DFT results

When Cs2NaTlF6 [Fm-3m, cubic] is calculated with PBEsol, the computed largest energy gap near the Fermi level is 3.747 eV and the computed HOMO-LUMO energy gap ΔEHL is 3.747 eV. When 2H delafossite YCuO2 is calculated with DSH, the computed largest energy gap near the Fermi level is 4.916 eV and the computed HOMO-LUMO energy gap ΔEHL is 4.916 eV. In experiments on YCuO2 (phase not stated), the optical gap is 3.5 eV. When a neutral Ti vacancy (site 2 of 3) in Ti5Pt3Ni2Ge5 [C2] (30-atom cell) is calculated with r2SCAN, the computed largest energy gap near the Fermi level is 0.286 eV and the computed HOMO-LUMO energy gap ΔEHL is 0.000 eV. We ran HSE06 on an O_N center (next to 1 Li, 1 Nb and 4 Sc) in LiSc2NbN4 [Fmm2, orthorhombic] (1-in-16 replacement) (remark: doubtful: the k-mesh, or the interpolation on it, may be too coarse) and found that its computed largest energy gap near the Fermi level is 1.361 eV.